Zr3CoPtNiAl3 [P-6] was studied in SCAN+rVV10 (remark: doubtful: it includes the strain energy of another functional's geometry), where its enthalpy of formation equals -0.90 eV per atom.
Within r2SCAN+rVV10, Sc₂LaNi [P4mm, No. 99] is found to have an enthalpy of formation of -0.09 eV per atom.